[rev-vdW-DF2] CCCH2CH(O)CC adsorbed on the W(110) surface: smallest bond length between C of the adsorbate and W of the surface = 1.98 Å, smallest bond length between O of the adsorbate and W of the surface = 2.12 Å, longest carbon-carbon bond length in the adsorbate = 1.53 Å, internal C-O bond length of the adsorbate = 1.48 Å